Simulation summary

amorphous multicomponent oxide with In, Ga and Zn cations in a mole ratio of 1:4:1, Ga atom (bonded to 4 O; 3.49 Å from the defect) at an O vacancy (charge 0; the missing O was bonded to 3 Ga; nearest metals Ga at 2.2 Å, Ga at 2.3 Å, Ga at 2.3 Å, Zn at 2.8 Å and Ga at 3.1 Å) by HSE06 on r2SCAN geometries (remark: such values missed their lab check; a learned potential made the glass; includes a lasting rearrangement of the glass) → quadrupole coupling C_Q of ⁷¹Ga -20.8 MHz
C on O's site with added H near the interface of amorphous SiO$_{2}$ on amorphous InGaZnO$_{4}$ (model 2), 3.7 Å deep in a-InGaZnO$_{4}$, measured from interface 1 by hybrid DFT (HSE06) (remark: one site in one model; includes a wider rearrangement of the stack; an unsure charge correction; the passivant doesn't stay bonded at the defect; its depth differs with its charge; not checked against measurements) → passivation reaction energy (negative if exothermic) exchanging atoms with H2 molecules (Fermi level at mid-gap of amorphous InGaZnO4) -1.10 eV